formula  symmetry  functional  ΔE_f [eV atom⁻¹]  experiment
Hf₈C₄ON₃  No. 166  DFT (r2SCAN)  -1.65  -
Bi₂MgMnSe₄Br₂  No. 12  r²SCAN+rVV10  -0.91  -
KSrSb  No. 129  r²SCAN+rVV10  -0.92  -
Zr₃Rh  No. 121  DFT (r2SCAN)  -0.44  -
ordered BaHf₀.₅Ti₀.₅Se₃  No. 166  r²SCAN+rVV10  -1.80  -
C₄H₁₄Cl₄HgN₂  No. 14  r²SCAN+rVV10  -0.47  -
Sr2MgAu4Al3  P-4m2  DFT (r2SCAN)  -0.68  -
Pb₂Ir₂O₇  No. 227  DFT (r2SCAN)  -1.10  -
FrNbCl6  C2/c  r²SCAN+rVV10  -1.84  -
K₃InPu₂O₉  No. 164  DFT (r2SCAN)  -2.37  -
FrGeH₃  No. 31  r²SCAN+rVV10  -0.19  -
Na₂LiCeF₈  No. 10  DFT (r2SCAN)  -3.17  -
Zr₂NiAl₅  No. 55  DFT (r2SCAN)  -0.56  -
PdTcO5  P1  r²SCAN+rVV10  -0.98  -
In2S3  P21/m  DFT (r2SCAN)  -0.73  In2S3 (I41/amd): formation enthalpy = -355.8 kJ/mol (298 K)
ErAu  No. 63  DFT (r2SCAN)  -1.00  -